DFT results

PdNiSi [P6̄2m], +1% (112̄0) biaxial strain / rVV10 / D(E) averaged from about 0.2 eV below to about 0.2 eV above EF 0.252 states/eV per atom
Ni₂AgSn [Fm3̄m] / DFT-PBEsol / D(E) averaged from about 0.2 eV below to about 0.2 eV above EF 0.550 states/eV per atom / average Fermi velocity 6.314 10⁵ m/s / GH 34.91 GPa / Young's modulus (Voigt–Reuss–Hill average) 97.56 GPa / stiffness matrix element C11 168.6 GPa / stiffness matrix element C12 153.1 GPa
ordered Zr₀.₂Ti₀.₈N [R3̄m], -0.8% (101̄0) biaxial strain / DFT-PBE / D(E) averaged from about 0.2 eV below to about 0.2 eV above EF 0.417 states/eV per atom / total energy per atom referenced to zero strain 2.302 meV per atom / mean in-plane stress σ∥ (positive = tensile) -4.466 GPa
WC-type NbN [P6̄m2] / RPBE / D(E) averaged from about 0.2 eV below to about 0.2 eV above EF 0.110 states/eV per atom
L12 Cu₃Au [Pm3̄m] / AM05 / D(E) averaged from about 0.2 eV below to about 0.2 eV above EF 0.287 states/eV per atom / average Fermi velocity 8.853 10⁵ m/s / GH 50.75 GPa / Young's modulus (Voigt–Reuss–Hill average) 138.6 GPa / stiffness matrix element C11 197.4 GPa / stiffness matrix element C12 158.6 GPa; vs measured: C11 187 GPa (L1_2, single crystal, 298 K), C12 138.3 GPa (single crystal); Cu3Au (fcc, Fm-3m): Young's modulus 114.74 GPa (polycrystal)
HfTaC [P3m1] / DFT-PBE / D(E) averaged from about 0.2 eV below to about 0.2 eV above EF 0.955 states/eV per atom / average Fermi velocity 2.923 10⁵ m/s
Zr₂CrB₂ [P4/mbm], ferromagnetically ordered / DFT-PBEsol / D(E) averaged from about 0.2 eV below to about 0.2 eV above EF 0.718 states/eV per atom / highest spin magnetic moment among all atomic sites 0.000 μ_B
NiAgIn [P3m1], with the lattice vectors of NiCuIn / DFT (LDA) / D(E) averaged from about 0.2 eV below to about 0.2 eV above EF 0.398 states/eV per atom
MoTiC₂ [P3m1], with the lattice vectors of MoSiC₂ / DFT-r2SCAN / D(E) averaged from about 0.2 eV below to about 0.2 eV above EF 0.494 states/eV per atom
delta2-MoN / DFT (LDA) / D(E) averaged from about 0.2 eV below to about 0.2 eV above EF 0.458 states/eV per atom / average Fermi velocity 7.190 10⁵ m/s
hcp Hf [P6₃/mmc], +2% uniaxial deformation along [112̄0] / DFT-PBE / D(E) averaged from about 0.2 eV below to about 0.2 eV above EF 0.800 states/eV per atom / average Fermi velocity 3.986 10⁵ m/s / total energy per atom referenced to zero strain 3.707 meV per atom / uniaxial stress σ (positive in tension) 2.651 GPa
α-MnTe [P6₃/mmc] / DFT-PBEsol (remark: doubtful) / D(E) averaged from about 0.2 eV below to about 0.2 eV above EF 0.186 states/eV per atom